Calculated properties

With r2SCAN meta-GGA, we obtain for P replacing Si complexed with Mg replacing Si in α-quartz SiO2 (charge -1) a Bader effective charge of an individual O atom at a distance of 0.7 Å from the defect center of -1.51 e, a Bader effective charge of an individual O atom at a distance of 2.3 Å from the defect center of -1.58 e, a Bader effective charge of an individual O atom at a distance of 2.4 Å from the defect center of -1.58 e, a Bader effective charge of an individual O atom at a distance of 2.6 Å from the defect center of -1.58 e, a Bader effective charge of an individual O atom at a distance of 2.8 Å from the defect center of -1.58 e and a Bader effective charge of an individual O atom at a distance of 2.9 Å from the defect center of -1.60 e. With TASK on r²SCAN geometries, we obtain for 1.5×10²¹ cm⁻³ Bi-doped Si3Ge (P-4m2 host, Ge-site dopant fraction 12.5%) (ordered alloy, periodic array of neutral dopants, at the undoped r2SCAN lattice, no spin-orbit coupling) (remark: not checked against measurements; the sampled k-points may miss some valleys) a penetration of the Fermi level into the conduction band of the impurity-free host with as many electrons in a uniform positive background of 0.622 eV. Calculations on the gas-phase ion-pair formation e⁻ + MgBr(OH) → MgBr⁺ + OH⁻ + e⁻ with ωB97M-V//ωB97X-D3(BJ) (remark: not checked against measurements) yield a thermochemical threshold Eth(0 K) of 10.47 eV. With ωB97X-D3(BJ), we obtain for the reactant complex of the gas-phase oxidative addition Rh(MeCp) + SiH2Cl2 → Rh(SiH2Cl)(MeCp)Cl (triplet) a r(Si–Cl) of the scissile bond of 2.08 Å, a MBO(Si–Cl) for the bond broken during the reaction of 1.07, a d(Rh–Si) for the bond formed by the reaction of 2.28 Å, a Mayer bond order (MBO) of the Rh–Si bond created during the reaction of 0.85, a d(Rh–Cl) for the bond formed by the reaction of 3.30 Å and a Mayer bond order (MBO) of the Rh–Cl bond created during the reaction of 0.08. With ωB97M-V//ωB97X-D3(BJ), we obtain for the electron-induced heterolytic cleavage C4F10 → CF3CFCF2CF3⁺ + F⁻ with isomerization of the cation in the gas phase (parent molecule: decafluorobutane) (remark: not checked against measurements) a thermochemical threshold Eth(0 K) of 10.94 eV. Calculations on an O atom (bonded to 1 In, 1 Ga and 1 Zn; 3.69 Å from the defect) at interstitial H (charge -1; as a hydroxyl; nearest metals Zn at 2.4 Å, Ga at 2.4 Å, Zn at 2.5 Å, In at 2.7 Å and In at 2.8 Å) in amorphous InGaZnO4 with r2SCAN meta-GGA (remark: not checked against measurements; a learned potential made the glass; metals trap two of the electrons, and in HSE06 such forms are almost never as stable as charge +1; without the cell's charged background, about 0.2 eV higher per unit of positive charge; with the core hole its sign may differ) yield an O 1s BE shift (initial state only) vs. mean O BE of the defect-free film of -0.06 eV and an initial-state O 1s core-level binding energy shift relative to the same atom in the defect-free structure of 0.08 eV. Calculations on AlN with 8.33% cation-site La doping in the layered-hexagonal (h-BN-type) phase, layers held planar (clamped to the wurtzite phase's (0001) plane at +3% biaxial strain, one quasi-random Al44La4N48 cell) with DFT-LDA (remark: the same calculation in HSE06 missed its lab check) yield a computed band-gap energy (counting any defect levels) of 2.4 eV. With (RPA+rSE)@PBEsol//r²SCAN+rVV10, we obtain for the reaction HF(g) → HF(surface, split or whole) on restructured clean m-HfO2(001) after adsorption of 0.9 HF molecules per nm² (1.05 nm² cell) (remark: not checked against measurements; rSE may overbind here) a mean energy of reaction for building up this coverage from zero of -2.80 eV. Calculations on the reaction Si2H6(g) → SiH3* + SiH3* (dissociative adsorption) at two neighbouring atoms of a step's edge (bare Si and bare Si) on otherwise H-covered 4H-SiC(000-1) with bilayer steps (2.62 nm² cell) with r²SCAN+rVV10 (remark: a structure isn't fully relaxed; its electronic state is in doubt) yield a zero-point energy correction to the reaction energy from the separated reactants to the product of 0.09 eV. With ωB97M(2)//PBE0-D3(BJ), we obtain for the gas-phase reaction Se(SiMe3)2 + NH3 → Se(SiMe3)(NH2) + SiHMe3 (remark: not checked against measurements) a 298 K reaction enthalpy of 168.8 kJ mol⁻¹. With r²SCAN-D4//ωB97X-D3(BJ), we obtain for the gas-phase dissociative ionization e⁻ + TeMe(NHMe) → TeMe + NHMe⁺ (rearranged) + 2 e⁻ (remark: not checked against measurements) a thermochemical threshold Eth(0 K) of 7.93 eV. Calculations on the gas-phase ion-pair formation e⁻ + [GaH3]2 → GaH3⁺ (as loosely held pieces) + GaH3⁻ + e⁻ with B2GP-PLYP-D3(BJ)//ωB97X-D3(BJ) (remark: not checked against measurements) yield a thermochemical threshold Eth(0 K) of 10.98 eV.